We ran r2SCAN on monoclinic La5 O12 Pt2 (space group C2/m) and found that its electrons per atom (filled shells, La 5d) is 1.1, its band centre from the Fermi level (filled shells, La 5d) is -2.49 eV, its electrons per atom (filled shells, La 4f) is 0.2, its band centre from the Fermi level (filled shells, La 4f) is -1.63 eV, its electrons per atom (filled shells, Pt 5d) is 7.5 and its band centre from the Fermi level (filled shells, Pt 5d) is -4.19 eV.
When monoclinic Ca3 Pt2 Si4 (space group C2/m) is calculated with r2SCAN, the electrons per atom (filled shells, Pt 5d) is 9.2, the band centre from the Fermi level (filled shells, Pt 5d) is -3.94 eV, the electrons per atom (filled shells, Si 3p) is 3.3 and the band centre from the Fermi level (filled shells, Si 3p) is -3.21 eV.
We ran r2SCAN on Hf5NbSi4 (space group P4/m) and found that its electrons per atom (filled shells, Hf 5d) is 3.2, its band centre from the Fermi level (filled shells, Hf 5d) is -2.15 eV, its electrons per atom (filled shells, Nb 4d) is 4.3, its band centre from the Fermi level (filled shells, Nb 4d) is -1.68 eV, its electrons per atom (filled shells, Si 3p) is 2.9 and its band centre from the Fermi level (filled shells, Si 3p) is -3.36 eV.
When SrCa2Au3 (space group Cmmm) is calculated with r2SCAN, the electrons per atom (filled shells, Au 5d) is 9.9 and the band centre from the Fermi level (filled shells, Au 5d) is -4.70 eV.
We ran r²SCAN+rVV10 on monoclinic C6H4N2O4 (space group P21/c) and found that its electrons per atom (filled shells, C 2p) is 2.8, its band centre from the valence band top (filled shells, C 2p) is -3.98 eV, its electrons per atom (filled shells, H 1s) is 0.7, its band centre from the valence band top (filled shells, H 1s) is -5.04 eV, its electrons per atom (filled shells, O 2p) is 4.4 and its band centre from the valence band top (filled shells, O 2p) is -2.65 eV.
When B2 CaPd is calculated with r2SCAN, the electrons per atom (filled shells, Pd 4d) is 9.7 and the band centre from the Fermi level (filled shells, Pd 4d) is -2.66 eV.
We ran r²SCAN+rVV10 on tetragonal Bi1 Y2 (space group I4/mmm) and found that its electrons per atom (filled shells, Y 4d) is 2.1, its band centre from the Fermi level (filled shells, Y 4d) is -1.69 eV, its electrons per atom (filled shells, Bi 6s) is 1.6, its band centre from the Fermi level (filled shells, Bi 6s) is -11.51 eV, its electrons per atom (filled shells, Bi 6p) is 3.8 and its band centre from the Fermi level (filled shells, Bi 6p) is -3.14 eV.
When Bi4Te5S (space group Cm) is calculated with r²SCAN+rVV10, the electrons per atom (filled shells, Bi 6s) is 2.0, the band centre from the valence band top (filled shells, Bi 6s) is -10.83 eV, the electrons per atom (filled shells, Bi 6p) is 2.5, the electrons per atom (filled shells, Te 5s) is 1.9, the band centre from the valence band top (filled shells, Te 5s) is -10.79 eV and the electrons per atom (filled shells, Te 5p) is 4.3.
When triclinic H5 K4 O16 P1 S3 (space group P1) is calculated with r2SCAN, the electrons per atom (filled shells, S 3p) is 1.3, the band centre from the valence band top (filled shells, S 3p) is -5.80 eV, the electrons per atom (filled shells, O 2p) is 4.9 and the band centre from the valence band top (filled shells, O 2p) is -2.87 eV.
When tetragonal Ge1 Pd5 Sb1 (space group P4/mmm) is calculated with r2SCAN, the electrons per atom (filled shells, Pd 4d) is 9.3, the band centre from the Fermi level (filled shells, Pd 4d) is -3.28 eV, the electrons per atom (filled shells, Ge 4s) is 1.4, the band centre from the Fermi level (filled shells, Ge 4s) is -9.82 eV, the electrons per atom (filled shells, Ge 4p) is 2.8 and the band centre from the Fermi level (filled shells, Ge 4p) is -4.22 eV.
When tetragonal As1 Ca1 In1 (space group P4/nmm) is calculated with r²SCAN+rVV10, the electrons per atom (filled shells, In 5s) is 1.2, the band centre from the Fermi level (filled shells, In 5s) is -5.02 eV, the electrons per atom (filled shells, In 5p) is 1.9, the electrons per atom (filled shells, As 4s) is 1.7, the band centre from the Fermi level (filled shells, As 4s) is -9.90 eV and the electrons per atom (filled shells, As 4p) is 4.5.
When monoclinic Li3 Pm2 Pr1 Te6 (space group C2/m) is calculated with r²SCAN+rVV10, the electrons per atom (filled shells, Pr 5d) is 1.9, the electrons per atom (filled shells, Pm 5d) is 1.9, the electrons per atom (filled shells, Te 5s) is 1.7, the band centre from the valence band top (filled shells, Te 5s) is -10.36 eV, the electrons per atom (filled shells, Te 5p) is 4.8 and the band centre from the valence band top (filled shells, Te 5p) is -1.94 eV.
When Ti3Nb2 (space group I4/mmm) is calculated with r2SCAN, the electrons per atom (filled shells, Ti 3d) is 2.8, the band centre from the Fermi level (filled shells, Ti 3d) is -1.20 eV, the electrons per atom (filled shells, Nb 4d) is 4.5 and the band centre from the Fermi level (filled shells, Nb 4d) is -1.54 eV.
We ran r2SCAN on orthorhombic Ge1 Ni5 Sc6 (space group Immm) and found that its electrons per atom (filled shells, Ge 4p) is 3.4 and its band centre from the Fermi level (filled shells, Ge 4p) is -3.01 eV.
We ran r2SCAN on orthorhombic Au2 Cu2 Pt1 (space group Cmmm) and found that its electrons per atom (filled shells, Pt 5d) is 9.2, its band centre from the Fermi level (filled shells, Pt 5d) is -3.01 eV, its electrons per atom (filled shells, Cu 3d) is 9.8, its band centre from the Fermi level (filled shells, Cu 3d) is -2.39 eV, its electrons per atom (filled shells, Au 5d) is 9.8 and its band centre from the Fermi level (filled shells, Au 5d) is -4.41 eV.
When monoclinic Au1 Br4 Cs1 (space group C2/c) is calculated with r²SCAN+rVV10, the electrons per atom (filled shells, Cs 5p) is 6.0, the band centre from the valence band top (filled shells, Cs 5p) is -6.36 eV, the electrons per atom (filled shells, Au 5d) is 9.2, the band centre from the valence band top (filled shells, Au 5d) is -3.71 eV, the electrons per atom (filled shells, Br 4p) is 5.4 and the band centre from the valence band top (filled shells, Br 4p) is -1.36 eV.
When triclinic C15H9N3O2 (space group P-1) is calculated with r²SCAN+rVV10, the electrons per atom (filled shells, N 2p) is 3.4 and the band centre from the valence band top (filled shells, N 2p) is -5.11 eV.
When triclinic Cl8 Cu1 Hg2 K1 (space group P-1) is calculated with r²SCAN+rVV10, the electrons per atom (filled shells, Cl 3p) is 5.5 and the band centre from the valence band top (filled shells, Cl 3p) is -1.68 eV.
We ran r2SCAN on tetragonal Ag1 Ba2 Ge3 Mg4 (space group P-4m2) and found that its electrons per atom (filled shells, Ge 4p) is 4.3 and its band centre from the Fermi level (filled shells, Ge 4p) is -1.83 eV.
When monoclinic Bi1 Cl5 Li1 Tl1 (space group C2/c) is calculated with r²SCAN+rVV10, the electrons per atom (filled shells, Tl 6s) is 2.0, the band centre from the valence band top (filled shells, Tl 6s) is -2.64 eV, the electrons per atom (filled shells, Tl 6p) is 0.7, the electrons per atom (filled shells, Bi 6s) is 2.0, the band centre from the valence band top (filled shells, Bi 6s) is -8.88 eV and the electrons per atom (filled shells, Bi 6p) is 1.8.
We ran r²SCAN+rVV10 on monoclinic C8H7NO6 (space group P21/m) and found that its electrons per atom (filled shells, C 2p) is 2.4, its band centre from the valence band top (filled shells, C 2p) is -5.39 eV, its electrons per atom (filled shells, H 1s) is 0.6, its band centre from the valence band top (filled shells, H 1s) is -6.67 eV, its electrons per atom (filled shells, O 2p) is 4.7 and its band centre from the valence band top (filled shells, O 2p) is -3.46 eV.
When kotoite-type trimagnesium diborate is calculated with r2SCAN, the electrons per atom (filled shells, B 2p) is 1.0, the band centre from the valence band top (filled shells, B 2p) is -4.45 eV, the electrons per atom (filled shells, O 2p) is 5.2 and the band centre from the valence band top (filled shells, O 2p) is -2.55 eV.
When monoclinic Sc2 Te6 Tl2 U1 (space group C2/m) is calculated with r²SCAN+rVV10, the electrons per atom (filled shells, U 5f) is 2.9, the band centre from the valence band top (filled shells, U 5f) is -0.65 eV, the electrons per atom (filled shells, Te 5s) is 1.7, the band centre from the valence band top (filled shells, Te 5s) is -10.66 eV, the electrons per atom (filled shells, Te 5p) is 4.5 and the band centre from the valence band top (filled shells, Te 5p) is -2.18 eV.
We ran r2SCAN on tetragonal Pd9 Sn1 Zr2 (space group P4/mmm) and found that its electrons per atom (filled shells, Zr 4d) is 2.8, its band centre from the Fermi level (filled shells, Zr 4d) is -3.49 eV, its electrons per atom (filled shells, Pd 4d) is 9.3, its band centre from the Fermi level (filled shells, Pd 4d) is -3.42 eV, its electrons per atom (filled shells, Sn 5s) is 1.4 and its band centre from the Fermi level (filled shells, Sn 5s) is -7.91 eV.